First-principles data

Compound	Symmetry	Case	Method	Remark	Result
gallium arsenide (GaAs)	-	nearest-neighbor $\mathrm{Ga_{As}}$–$\mathrm{C_{As}}$ pair, lowest-energy configuration for each charge state	HSE	the spin is unsure	relaxation volume (charge 0) -17.6 Å³; slope of the formation energy with tensile biaxial strain in the (001) plane (charge 0, minimum over orientations) 66 meV/%; slope of the formation energy with tensile biaxial strain in the (001) plane (charge 0, maximum over orientations) 122 meV/%; slope of the formation energy with tensile strain under uniaxial stress along [110] (charge 0, minimum over orientations) 3 meV/%; slope of the formation energy with tensile strain under uniaxial stress along [110] (charge 0, maximum over orientations) 79 meV/%
rutile GeO2	P42/mnm	Sb on Ge's site next to a vacancy of Ge, in its lowest form at each charge	HSEsol	not checked against measurements	relaxation volume (charge -2, Fermi level at the valence band top) 11.6 Å³; relaxation volume (charge -2, Fermi level at the conduction band bottom) -5.1 Å³
monoclinic zirconia	P2$_{1}$/c	nearest-neighbor $\mathrm{Ti_{Zr}}$–$\mathrm{Sr_{Zr}}$ pair, lowest-energy configuration for each charge state	r²SCAN	not checked against measurements	relaxation volume (charge -2, Fermi level at the valence band top) 12.3 Å³; relaxation volume (charge -2, Fermi level at the conduction band bottom) 12.1 Å³; slope of the formation energy with tensile biaxial strain in the (001) plane (charge -2, Fermi level at the valence band top) -153 meV/%; slope of the formation energy with tensile strain under uniaxial stress along [100] (charge -2, Fermi level at the valence band top) -130 meV/%
indium phosphide (InP)	-	$\mathrm{Nb_{In}}$ center, lowest-energy configuration for each charge state	DD-r2SCAN	-	relaxation volume (charge +1, Fermi level at the valence band top) -2.3 Å³; relaxation volume (charge +1, Fermi level at the conduction band bottom) 11.8 Å³; slope of the formation energy with tensile biaxial strain in the (001) plane (charge +1, Fermi level at the valence band top, minimum over orientations) 3 meV/%; slope of the formation energy with tensile biaxial strain in the (001) plane (charge +1, Fermi level at the valence band top, maximum over orientations) 22 meV/%; slope of the formation energy with tensile strain under uniaxial stress along [110] (charge +1, Fermi level at the valence band top, minimum over orientations) 1 meV/%; slope of the formation energy with tensile strain under uniaxial stress along [110] (charge +1, Fermi level at the valence band top, maximum over orientations) 11 meV/%
alpha-quartz silica	P3$_{2}$21	nearest-neighbor $\mathrm{Li_{i}}$–$\mathrm{Mg_{Si}}$ pair, lowest-energy configuration for each charge state	DD-r2SCAN	not checked against measurements	relaxation volume (charge -1, Fermi level at the valence band top) 23.8 Å³; relaxation volume (charge -1, Fermi level at the conduction band bottom) 3.1 Å³; slope of the formation energy with tensile biaxial strain in the (001) plane (charge -1, Fermi level at the valence band top) -129 meV/%; slope of the formation energy with tensile strain under uniaxial stress along [100] (charge -1, Fermi level at the valence band top, minimum over orientations) -81 meV/%; slope of the formation energy with tensile strain under uniaxial stress along [100] (charge -1, Fermi level at the valence band top, maximum over orientations) -2 meV/%
3C-silicon carbide	F$\bar{4}$3m	nearest-neighbor $\mathrm{V_{Si}}$–$\mathrm{Te_{Si}}$ pair, ground-state configuration along the migration path	GGA-PBEsol	a rival form or path lies close; not checked against measurements	relaxation volume (charge +1, Fermi level at the valence band top) -2.0 Å³; relaxation volume (charge +1, Fermi level at the conduction band bottom) -2.6 Å³
gallium nitride (GaN)	-	nearest-neighbor $\mathrm{Cd_{Ga}}$–$\mathrm{Cd_{Ga}}$ pair, lowest-energy configuration for each charge state	HSE	not checked against measurements	relaxation volume (charge 0) 16.8 Å³; slope of the formation energy with tensile biaxial strain in the (001) plane (charge 0) -322 meV/%; slope of the formation energy with tensile strain under uniaxial stress along [100] (charge 0, minimum over orientations) -123 meV/%; slope of the formation energy with tensile strain under uniaxial stress along [100] (charge 0, maximum over orientations) -83 meV/%
C-type scandium oxide	-	nearest-neighbor $\mathrm{F_{O}}$–$\mathrm{F_{O}}$ pair, lowest-energy configuration for each charge state	DD-r2SCAN	the pair may not be bound; not checked against measurements	relaxation volume (charge +2, Fermi level at the valence band top) 2.8 Å³; relaxation volume (charge +2, Fermi level at the conduction band bottom) 5.4 Å³; slope of the formation energy with tensile biaxial strain in the (001) plane (charge +2, Fermi level at the valence band top, minimum over orientations) -45 meV/%; slope of the formation energy with tensile biaxial strain in the (001) plane (charge +2, Fermi level at the valence band top, maximum over orientations) -30 meV/%; slope of the formation energy with tensile strain under uniaxial stress along [110] (charge +2, Fermi level at the valence band top, minimum over orientations) -24 meV/%; slope of the formation energy with tensile strain under uniaxial stress along [110] (charge +2, Fermi level at the valence band top, maximum over orientations) -3 meV/%
hafnon (hafnium silicate)	-	vanadium-on-Hf substitution, lowest-energy configuration for each charge state	r²SCAN	not checked against measurements	relaxation volume (charge 0) -7.0 Å³
beta-gallium oxide	C2/m	nearest-neighbor $\mathrm{Zr_{Ga}}$–$\mathrm{Li_{Ga}}$ pair, lowest-energy configuration for each charge state	DD-r2SCAN	not checked against measurements	relaxation volume (charge +1, Fermi level at the valence band top) 10.8 Å³; relaxation volume (charge +1, Fermi level at the conduction band bottom) 18.0 Å³
Ag	Fm-3m	In on Ag's site next to a vacancy of Ag, in the lowest form on its migration path	r²SCAN	a rival form or path lies close; the same calculation in PBEsol missed its lab check	relaxation volume -1.6 Å³
cubic boron nitride	-	nearest-neighbor $\mathrm{S_{N}}$–$\mathrm{C_{B}}$ pair, lowest-energy configuration for each charge state	DD-r2SCAN	the pair may not be bound; not checked against measurements	relaxation volume (charge +2, Fermi level at the valence band top) 8.3 Å³; relaxation volume (charge +2, Fermi level at the conduction band bottom) 9.6 Å³; slope of the formation energy with tensile biaxial strain in the (001) plane (charge +2, Fermi level at the valence band top) -335 meV/%; slope of the formation energy with tensile strain under uniaxial stress along [110] (charge +2, Fermi level at the valence band top) -169 meV/%
TaN	P-62m	interstitial S, another low site, S takes a site of N and pushes that atom out, S next to 5 Ta and 3 N, host N displaced off the lattice sites, 0.20 Å from the nearest ideal N site	r²SCAN	rough, from a coarse k-mesh	relaxation volume 16.9 Å³
fluorite calcium fluoride	-	$\mathrm{Mg_{i}}$ center, ground-state configuration along the migration path	r²SCAN	a rival form or path lies close; an unsure charge correction; not checked against measurements	relaxation volume (charge +2, Fermi level at the valence band top) 15.9 Å³; relaxation volume (charge +2, Fermi level at the conduction band bottom) 37.4 Å³
gallium antimonide (GaSb)	-	$\mathrm{Ti_{Ga}}$ center, lowest-energy configuration for each charge state	DD-r2SCAN	not checked against measurements	relaxation volume (charge -1, Fermi level at the valence band top) 9.0 Å³; relaxation volume (charge -1, Fermi level at the conduction band bottom) -14.3 Å³; slope of the formation energy with tensile biaxial strain in the (001) plane (charge -1, Fermi level at the valence band top) -36 meV/%; slope of the formation energy with tensile strain under uniaxial stress along [110] (charge -1, Fermi level at the valence band top) -17 meV/%
Al5Mo	R-3c	rearranged defect that began as C on Mo's site	r²SCAN	a host atom left its site as it relaxed; another form has nearly the same energy	relaxation volume (192-site supercell) 6.3 Å³; distance from the defect atom to the nearest Al atom 1.99 Å; distance from the C defect atom to the center of the site where it began 1.70 Å
monoclinic hafnium oxide	-	nearest-neighbor $\mathrm{Li_{i}}$–$\mathrm{La_{Hf}}$ pair, lowest-energy configuration for each charge state	DD-r2SCAN	not checked against measurements	relaxation volume (charge +1, Fermi level at the valence band top) 19.6 Å³; relaxation volume (charge +1, Fermi level at the conduction band bottom) 20.9 Å³
A-lanthanum oxide	-	nearest-neighbor $\mathrm{H_{i}}$–$\mathrm{Hf_{La}}$ pair, lowest-energy configuration for each charge state	HSE	not checked against measurements	relaxation volume (charge 0) 2.2 Å³; slope of the formation energy with tensile biaxial strain in the (001) plane (charge 0) 86 meV/%; slope of the formation energy with tensile strain under uniaxial stress along [100] (charge 0, minimum over orientations) -14 meV/%; slope of the formation energy with tensile strain under uniaxial stress along [100] (charge 0, maximum over orientations) 29 meV/%
Al$_{2}$Ca	Fd$\bar{3}$m	reconfigured defect derived from C substituting for Ca	r²SCAN	a host atom left its site as it relaxed	relaxation volume (192-site supercell) -11.3 Å³; distance from the defect atom to the nearest Al atom 2.00 Å; distance from the C defect atom to the center of the site where it began 1.65 Å; Bader charge of the C defect atom -3.04 e
nickel (Ni)	-	nearest-neighbor $\mathrm{V_{Ni}}$–$\mathrm{Mo_{Ni}}$ pair, ground-state configuration along the migration path	GGA-PBEsol	a rival form or path lies close; the same calculation in RPBE missed its lab check	relaxation volume 0.7 Å³
C	Fd-3m	N on C's site next to S on C's site, in its lowest form at each charge	r²SCAN	-	relaxation volume (charge +2, Fermi level at the valence band top) 9.0 Å³; relaxation volume (charge +2, Fermi level at the conduction band bottom) 10.7 Å³; slope of the formation energy with tensile biaxial strain in the (001) plane (charge +2, Fermi level at the valence band top) -454 meV/%; slope of the formation energy with tensile strain under uniaxial stress along [110] (charge +2, Fermi level at the valence band top, minimum over orientations) -285 meV/%; slope of the formation energy with tensile strain under uniaxial stress along [110] (charge +2, Fermi level at the valence band top, maximum over orientations) -163 meV/%
palladium silicide (Pd$_{2}$Si)	P$\bar{6}$2m	diffusion of interstitial Cl, on the way Cl takes a site of Pd and pushes that atom out, at the highest saddle for diffusion in three dimensions, Cl next to 1 Si and 4 Pd, host Si/Pd displaced off the lattice sites	r²SCAN	rough, from a coarse k-mesh	relaxation volume 31.9 Å³
IrAl	Pm$\bar{3}$m	I bound to the Al vacancy, I with 8 Ir and 6 Al neighbors	r²SCAN	the real crystal is probably full of vacancies, unlike this ideal one; rough, from a coarse k-mesh	relaxation volume 15.8 Å³
cubic boron arsenide	-	$\mathrm{Mn_{i}}$ center, ground-state configuration along the migration path	r²SCAN	not checked against measurements	relaxation volume (charge +1, Fermi level at the valence band top) 13.1 Å³; relaxation volume (charge +1, Fermi level at the conduction band bottom) 11.9 Å³
cobalt (Co)	P6$_{3}$/mmc	bound vacancy–helium pair, ferromagnetic phase, 12 Co in the first coordination shell of He	RPBE	rough, from a coarse k-mesh	relaxation volume 1.4 Å³
α-iron	-	$\mathrm{Cr_{Fe}}$ center	RPBE	this method missed its lab check	relaxation volume 3.3 Å³; slope of the formation energy with tensile biaxial strain in the (110) plane -41 meV/%; slope of the formation energy with tensile strain under uniaxial stress along [100] -11 meV/%
bixbyite indium oxide	Ia$\bar{3}$	$\mathrm{Ag_{In}}$ center, lowest-energy configuration for each charge state	DD-r2SCAN	not checked against measurements	relaxation volume (charge -1, Fermi level at the valence band top) 3.8 Å³; relaxation volume (charge -1, Fermi level at the conduction band bottom) -1.9 Å³
wurtzite AlN	P63mc	C on N's site next to Zr on Al's site, in its lowest form at each charge	r²SCAN	not checked against measurements	relaxation volume (charge 0) 11.8 Å³; slope of the formation energy with tensile biaxial strain in the (001) plane (charge 0) -330 meV/%; slope of the formation energy with tensile strain under uniaxial stress along [100] (charge 0) -118 meV/%
α-alumina	R$\bar{3}$c	nearest-neighbor $\mathrm{Hf_{Al}}$–$\mathrm{F_{O}}$ pair, lowest-energy configuration for each charge state	HSE	not checked against measurements	relaxation volume (charge -1, Fermi level at the valence band top) 15.2 Å³; relaxation volume (charge -1, Fermi level at the conduction band bottom) 7.0 Å³
palladium (Pd)	Fm$\bar{3}$m	diffusion of interstitial P, P in 6-fold Pd coordination at the rate-determining saddle point for three-dimensional diffusion	r²SCAN	run without spin, though r2SCAN would give the crystal moments; rough, from a coarse k-mesh	relaxation volume 22.2 Å³
ZrSiO4	I41/amd	interstitial K, in the lowest form on its migration path	GGA-PBEsol	not checked against measurements	relaxation volume (charge +1, Fermi level at the valence band top) 14.8 Å³; relaxation volume (charge +1, Fermi level at the conduction band bottom) 19.0 Å³
platinum dialuminide (PtAl$_{2}$)	Fm$\bar{3}$m	$\mathrm{N_{i}}$ center, secondary low-energy site, 4-fold Al coordination of N, distorted Pt sublattice, 0.94 Å off the nearest ideal Pt site	r²SCAN	rough, from a coarse k-mesh	relaxation volume -0.1 Å³